| formula | space group | system | theory | remark | result |
|---|---|---|---|---|---|
| free-standing Hf₀.₅Zr₀.₅O₂ slab (parent phase: polar orthorhombic Pca21, orientation: (100), cation layers: 6) | - | polar c axis, layer-by-layer Hf/Zr ordering, 2 adsorbed H₂O per face per 26 Å² surface unit cell | PBEsol on r2SCAN+rVV10 geometries | the same calculation in r2SCAN+rVV10 missed its lab check | surface energy γ (mean of both faces, relative to the crystal and free H2O at 0 K) -0.14 J/m^2; average adsorption energy E_ads per H₂O molecule, referenced to the clean slab (negative if favourable) -1.339 eV |
| rhodium monosilicide | P2₁3 | C in an interstitial position (Cᵢ) | r2SCAN + defect scattering theory | not checked against measurements; only the initial slope, as a whole at.% may add far less; may not be converged with the cell's size | residual resistivity per atomic percent in the dilute limit 248 μΩ cm per at.% |
| amorphous InGaZnO4 with 6.9 OH per nm² | - | reaction Hf(NMe2)4 → Hf(NMe2)3* + NMe2* (Hf(NMe2)4 = tetrakis(dimethylamido)hafnium), 1.16 nm² cell | rev-vdW-DF2//r2SCAN+rVV10 | r2SCAN+rVV10 missed its lab check on barriers; a lower, reacted state exists; crowded by its periodic images; one patch of a glass that a learned potential made; the saddle may be that of another motion; the slab has a lower form | energy barrier with respect to the adsorbed state 0.88 eV |
| polycrystalline fcc Rh interconnect line with no liner | - | trench depth = 2 × width, 295 K, diffuse wall scattering, grains as long as the line is wide | r2SCAN + a Boltzmann-Landauer line model | not checked against measurements; some of the line model's inputs missed their lab checks; the comparison may favor copper; the functionals differ widely on the bulk resistivity | ratio of its resistance to that of a Cu line with a 1 nm liner at 10 nm trench width 0.867; ratio of its resistance to that of a Cu line with a 1 nm liner at 20 nm trench width 1.28; ratio of its resistance to that of a Cu line with a 1 nm liner at 50 nm trench width 1.82 |
| Ru (0001), bare | - | reaction C2H3O2* → CH3* + CO2 at a full inhibitor layer of acetic acid (bound by AcOH → C2H3O2* + ½ H2; 7.6 per nm²), in-plane cell area 1.57 nm² | r2SCAN+rVV10 | this method missed its lab check on layers' densities and losses; other bonds change too; the gaseous product is hardly bound there | heat of reaction at the DFT energy level (ΔE), to adsorbed products 2.89 eV |
| low quartz (silicon dioxide) | - | B atom occupying a Si lattice site adjacent to a B atom occupying a Si lattice site (B_{Si}–B_{Si}), charge -1, spin 1/2, about C1 symmetry, nucleus: O with 1 B at 1.43 Å and 1 Si at 1.59 Å, 2.4 Å from the atom with the most spin | hybrid DFT (HSE06) | - | smallest-magnitude principal value of the ¹⁷O hyperfine tensor 1.32 MHz; oxygen-17 hyperfine interaction tensor eigenvalue with the middle absolute value 1.79 MHz; ¹⁷O HFC principal value A_ii (greatest in magnitude) -16.0 MHz; core-polarization contribution to the ¹⁷O isotropic hyperfine coupling constant 4.53 MHz |
| interstitial H near the interface of Hf0.5Zr0.5O2/SiO2 on Si(001) | - | 1.5 Å into the amorphous Hf0.5Zr0.5O2 from interface 3, the second interface of SiO2 with Hf0.5Zr0.5O2, bonded to 1 O at charge +1, bonded to 1 Hf at charge -1, Fermi level at the VBM of Si, against H2 molecules | DFT (r2SCAN) | one site in one model; not checked against measurements | formation energy of the defect with charge q = +1 0.62 eV; formation energy of the defect with charge q = 0 2.44 eV; formation energy of the defect with charge q = -1 1.65 eV |
| beta-trisilicon tetranitride | - | antisite N on the Si sublattice (N_{Si}), M_tot = 0 μ_B at q = -3, M_tot = 1 μ_B at q = -4, metastable state at q = -3 | DD-r2SCAN | a lower electronic state was found; one charge is never the lowest (negative U); the same atoms are lower as another defect; an unsure charge correction; one vibration describes it poorly; such barriers missed their lab check, and real ones can be far lower | electron capture barrier E_b (classical, CCD, initial charge state q = -3) 0.22 eV |
| pristine (0001) face of the α polymorph of Al₂O₃ | - | ordered monolayer of the phosphonic acid C12H27O3P (R-PO(OH)2 → RPO3H* + H*, R = dodecyl, H* on a surface anion) | BEEF-vdW on rev-vdW-DF2 geometries | this kind of calculation missed its lab check; at one density or more, protons moved, so the layer isn't quite the equation's product; at one density or more, includes a rearrangement of the surface | grafting density giving the lowest per-molecule energy (of 2.56, 3.41 and 5.11) 2.56 molecules/nm² |
| amorphous In-Ga-Zn-O (In:Ga:Zn = 2:1:2) | - | O atom (neighbours Ga at 1.83 Å (which has 4 O), Ga at 1.95 Å (5 O), In at 2.21 Å (6 O); 3.92 Å from the defect) at an O vacancy (charge 0; the missing O was bonded to 2 In, 1 Ga and 1 Zn; nearest metals Zn at 1.5 Å, In at 1.9 Å, Ga at 2.5 Å, In at 2.6 Å and Zn at 3.1 Å), 1 eV line broadening, absolute energy scale set by the measured peak of ZnO | r2SCAN with a full core hole | not checked against measurements; a learned potential made the glass | maximum cross-section σ_max of the 1st of 2 O K-edge absorption peaks 1.25 Mb; peak absorption cross section at the oxygen K edge (2nd peak out of 2) 0.76 Mb |
| beta-Ga2O3 | C2/m | interstitial As, in the growth that favours it most, with chemical potentials relative to the elements of 0 eV for As | r2SCAN with HSE06 band edges | a lower state may be missing; not checked against measurements | ΔE_f(q = +2) with the Fermi energy at the VBM -0.03 eV; ΔE_f(q = +1) with the Fermi energy at the VBM 2.59 eV; ΔE_f(q = -1) with the Fermi energy at the VBM 9.45 eV |
| Cu at the Ir(111)/β-Si₃N₄(0001) coincidence interface | - | 1.60 nm² of interface per solute atom, surface cell ratio 25:3, relative rotation 30°, residual Si₃N₄ strain 3.2% / 3.2% | DFT (r2SCAN) | not checked against measurements; an idealized interface, with no sites tried inside the Si3N4 | lowest segregation energy, referenced to a substitutional site in bulk Ir (negative values favour segregation) -0.79 eV |